NbMo4Si (Amm2), +2% uniaxial strain along [001] / HSE06 hybrid DFT / volume: 15.3 Å³/atom
La6LuScO2 (Fm-3m), (001) biaxial strain, ε = -1% / r2SCAN+D3(BJ) / density of states within about 0.2 eV of the Fermi level: 0.808 states/eV per atom / energy relative to the unstrained cell: 1.800 meV/atom / mean in-plane stress, positive in tension: -1.067 GPa